Computed values

With HSE06 hybrid DFT, we obtain for barium aluminum titanium oxide (BaAl2TiO6) [C2/m] a calculated minimum direct band gap of 4.98 eV.
Calculations on BaRe(PO4)2 [C2/m] with r2SCAN meta-GGA yield a calculated minimum direct band gap of 1.95 eV.
With HSE06 hybrid DFT, we obtain for M′-SmTaO4 (remark: 4f levels left out) a calculated minimum direct band gap of 6.18 eV. Experiment gives SmTaO4 (C2/c) an optical gap of 3.68 eV (diffuse reflectance).
With r2SCAN+U, we obtain for FeThI5Cl [P1] a calculated minimum direct band gap of 2.42 eV.
With r2SCAN0, we obtain for BaClF [P6_3/mmc] a calculated minimum direct band gap of 7.75 eV, a mass density of 4.42 g/cm3 and an energy relative to competing phases of 70 meV per atom. In the lab, BaClF (phase not stated) shows a density of 4.51 g/cm³ (291 K, tetragonal).
With r2SCAN+D4, we obtain for S7O [P2_1] a calculated minimum direct band gap of 2.43 eV.
Calculations on rubidium lithium arsenide (Rb2LiAs7) [R3] with HSEsol yield a calculated minimum direct band gap of 2.21 eV, a mass density of 3.68 g/cm3 and an energy relative to competing phases of 28 meV per atom.
Calculations on sodium lithium titanium oxide (NaLiTiO3) [C2/c] with HSE06 hybrid DFT yield a calculated minimum direct band gap of 5.35 eV.
Calculations on Zr3O5Te [Pmmn] with HSE06 hybrid DFT yield a calculated minimum direct band gap of 1.73 eV.
With HSE06 hybrid DFT, we obtain for OsPS [P2_1/c] a calculated minimum direct band gap of 2.51 eV.
With r2SCAN+rVV10, we obtain for (NH4)2(Br2)Br2 [Cmce] a calculated minimum direct band gap of 2.06 eV.
With r2SCAN+rVV10, we obtain for BC2N [Pm] a calculated minimum direct band gap of 1.42 eV.